r2SCAN+rVV10 gives the band of the O-H stretch of weakly hydrogen-bonded OH bonded to Si (one mode per cell) at the reacting site after the step O-HfCl3* + H2S → O-HfCl2(SH)* + HCl (earlier: HfCl4 binds at O-H and loses Cl as HCl) on α-cristobalite SiO2(101) with 4.9 single silanols per nm² (1.6 nm² cell) (remark: such values missed their lab check in r2SCAN+rVV10; the product may have lower forms) a band position (harmonic approximation) of 3396 cm-1 and a harmonic wavenumber with deuterium substituted for hydrogen of 2476 cm-1.
r2SCAN+rVV10 gives the band of the Si-H stretch of SiH bonded to three Si (3 modes per cell) at the reacting site before the step Cl* + H* → HCl(g) (at two bonded surface atoms (Si-Cl and Si-H)) on otherwise H-covered Si(110) (1.3 nm² cell) a mean harmonic wavenumber weighted by IR intensity of 2165 cm-1, an anharmonic frequency (Morse estimate) of 2086 cm-1 and a harmonic wavenumber with deuterium substituted for hydrogen of 1557 cm-1.